DFT results

Al₅Ag (space group P3̄m1, trigonal), Pb on the Al site (Pb_Al) (site 1 of 3), 1/20 substitution | PBEsol | energy of substitution: 1.45 eV
BiMg₄K₂Rb₂Sb₃ (space group I4mm, tetragonal) | HSE06 (remark: doubtful: it includes the strain energy of another functional's geometry) | enthalpy of mixing ΔH_mix from the P4mm end members RbKMg₂Bi₂ and RbKMg₂Sb₂: 0.683 meV per atom
HfPtNiIn (space group F-43m) | HSE06 | average DOS within approximately ±0.2 eV of the Fermi level: 0.465 states/eV per atom | mean Fermi speed: 5.537 10⁵ m/s
Ir2In3 (space group P-3m1), (0001) surface, 11.0 Å film | PBEsol | workfunction: 4.45 eV